DFT results

[r²SCAN] InCa2(100) (Pnma): E_surf = 0.63 J/m2
[r2SCAN+rVV10] GaCu2BS4 (I-4): rigidity modulus = 50 GPa, Young's modulus of elasticity = 130 GPa
[diffusion Monte Carlo on cohesion (with LDA's fixed nodes)] ordered K0.125Na0.875AlSiO4 (P1): DMC atomization energy per atom = 5.97 eV atom⁻¹
[r²SCAN] Zr2HfN4 (Cmcm): bulk modulus B0 = 238 GPa
[r2SCAN+rVV10] ordered HgTe0.8S0.2(10-11) (R3m): E_surf = 0.30 J/m2
[r²SCAN] ordered Ba0.5Sr0.5O (R-3m): mean atomic volume = 19.4 Å³/atom
[HSE06] Al5Sb3Te3 (Pmm2): theoretical Eg (direct) = 1.57 eV, theoretical energy gap including spin-orbit interaction = 1.43 eV
[r²SCAN] Ca2Rb3Cl7 (I4/mmm): mean atomic volume = 32.3 Å³/atom